cubic Ge [Fd3̄m], V_Ge at a 90° Shockley partial, Burgers vector 1/6⟨112⟩, line along ⟨110⟩, glide plane (111), core structure: glide set, with the double-period reconstruction, one defect per 16.1 Å of line by HSE06 on r2SCAN geometries (remark: the same calculation in r2SCAN missed its lab check in Si; an electronic state is unsure) -> binding energy to the dislocation (positive if they attract, Fermi level at mid-gap, charge -1 at the core and -2 in the bulk) 1.57 eV, binding energy to the dislocation (positive if they attract, charge 0) 1.71 eV, binding energy to the dislocation (positive if they attract, charge -1) 1.61 eV, binding energy to the dislocation (positive if they attract, charge -2) 1.49 eV
GaN [P63mc], O on N's site at the threading mixed (a+c) dislocation, Burgers vector 1/3⟨11-23⟩, line along [0001], glide plane (1-100), lowest core structure found, one defect per 10.4 Å of line by r2SCAN meta-GGA (remark: this method missed its lab check in Si; may not be converged with the cell's size) -> binding energy to the dislocation (positive if they attract, charge +1) 1.32 eV
hexagonal SiC [P6₃mc], substitutional Ni on the Si site at the Si-core 90° Shockley partial in the basal plane, 4H polytype, Burgers vector 1/3⟨1-100⟩, line along ⟨11-20⟩, glide plane (0001), core structure: glide set, with the double-period reconstruction, one defect per 12.3 Å of line by dielectric-dependent r2SCAN hybrid on r2SCAN geometries (remark: the same calculation in r2SCAN missed its lab check in Si) -> binding energy to the dislocation (positive if they attract, charge -1) 1.87 eV
cubic Mo [Im3̄m], N occupying an interstitial site at a ⟨100⟩ dislocation of edge character, Burgers vector ⟨100⟩, line along ⟨011⟩, glide plane (011), one defect per 8.9 Å of line by RPBE on PBEsol geometries (remark: the same calculation in r2SCAN missed its lab check in other metals) -> binding energy to the dislocation (positive if they attract) 2.41 eV